First-principles data

Crystal, Symmetry, System, Theory, Remark, Result
Ba2Ag4In3Ga, P-4m2, +1% uniaxial strain along [110], r²SCAN, -, atomic volume 26 Å³ per atom
monoclinic CoFe2Se4, C2/m, -, PBEsol+DMFT, -, computed energy band gap 0.0 eV
tetragonal Ti12Cu3Ni, I4/mmm, +1% axial strain in the [110] direction, r²SCAN, -, a-axis lattice constant 5.810 angstrom; unit cell dimension c 14.79 angstrom; ρ_calc 5.481 g/cc; avg. NN distance rNN 2.703 angstrom; shortest Ni–neighbor distance in the first coordination shell 2.640 angstrom; longest center-to-vertex distance in the Ni coordination polyhedron 2.905 angstrom
monoclinic C7H6As2, P2_1, -, MS0, doubtful, directional harmonic mean hole mass ⟨1/mh*⟩⁻¹ 8.017 m0
AgCu2PS4, I-42m, -, SCAN, doubtful: it includes the strain energy of another functional's geometry, enthalpy of formation -0.3 eV per atom
CoIn8, P-62m, "+1.5% biaxial strain in the (0001) plane, other dimensions held", PET-OMat-S (machine-learned potential), -, E_strain 2.248 meV/atom; direction-averaged in-plane stress σip (positive for tension) 0.852 GPa
tetragonal ScHfRuIn, P4mm, -, PBEsol+DMFT, -, computed energy band gap 0.0 eV
trigonal Ca2ZnO3, P-3m1, -, r²SCAN, -, computed smallest valence-to-conduction band gap at the same k-point 3.884 eV